compound	space group	system	theory	remark	result
Cd3Zn2Se5	R3m	+0.5% biaxial strain in the (11-20) plane	PBEsol	-	harmonic mean of the directional hole effective masses 0.184 m0; ΔE vs. the undeformed cell 0.270 meV/atom; half-trace of the in-plane stress tensor (compression negative) 0.456 GPa
ordered Al₀.₂Ga₀.₈P₀.₂As₀.₈	Cm, monoclinic	-	PBEsol+D3	-	harmonic mean of the directional hole effective masses 0.140 m0
BaO₆PbSnTi	P4₂/mmc, tetragonal	-2.4% uniaxial strain parallel to [001]	RPBE	doubtful	harmonic mean of the directional hole effective masses 1.485 m0
Al₂AsGaSb₂	Imm2, orthorhombic	-	LDA	-	harmonic mean of the directional hole effective masses 0.135 m0; Voigt–Reuss–Hill shear modulus 35.61 GPa; aggregate Young's modulus Y (VRH) 89.40 GPa; Hill-averaged Poisson ratio 0.255; Vickers hardness (empirical model) 5.377 GPa
ordered TlMg₀.₅Zn₀.₅H₃	Fm-3m, cubic	+2.4% biaxial strain parallel to (110)	PBE	doubtful	harmonic mean of the directional hole effective masses 0.667 m0
ordered Ge₀.₁₂₅Si₀.₈₇₅C	R3m, rhombohedral	-	r²SCAN+rVV10	-	harmonic mean of the directional hole effective masses 0.593 m0
YGa₂Al₃N₆ (yttrium gallium aluminum nitride)	P3m1, trigonal	+3% equibiaxial strain in (11-20), other strain components zero	PBEsol	-	harmonic mean of the directional hole effective masses 0.498 m0
ordered Ga₀.₅Al₀.₅N	P3m1, trigonal	-1.5% uniaxial strain parallel to [0001]	PBE	-	harmonic mean of the directional hole effective masses 0.787 m0; ΔE vs. the undeformed cell 2.660 meV/atom; axial stress under uniaxial loading (tensile positive) -4.933 GPa
AsO₆Pb₂Ta	Amm2, orthorhombic	-	PBE	-	harmonic mean of the directional hole effective masses 0.353 m0
MgZnSn4O10	Amm2	+1% biaxial strain in the (001) plane	r2SCAN	doubtful	harmonic mean of the directional hole effective masses 1.623 m0
GeMgN₄Sn₂	C2, monoclinic	-	PBE+D3	-	harmonic mean of the directional hole effective masses 0.805 m0
K₂O₆SbTa	P4/mmm, tetragonal	+1% uniaxial strain parallel to [110]	PBEsol	doubtful	harmonic mean of the directional hole effective masses 1.203 m0
NbW₂ReS₈ (niobium tungsten rhenium sulfide)	Pmm2, orthorhombic	uniaxially strained by +1.6% along [001], zero transverse strain	PBEsol	-	harmonic mean of the directional hole effective masses 0.692 m0
TiPb₃O₆ (titanium lead oxide)	P4/mmm, tetragonal	-	RPBE	-	harmonic mean of the directional hole effective masses 0.567 m0
beta-N₄Si₃	P6₃/m, hexagonal	+2.25% equibiaxial strain in (11-20), other strain components zero	SCAN	-	harmonic mean of the directional hole effective masses 1.012 m0
LaYAl2O6	R32	+1.2% uniaxial strain along [11-20]	PBEsol	doubtful: the cells may differ in a second way, such as a distortion that only some of them made, so their differences needn't come from the stated change	harmonic mean of the directional hole effective masses 1.024 m0; ΔE vs. the undeformed cell 0.414 meV/atom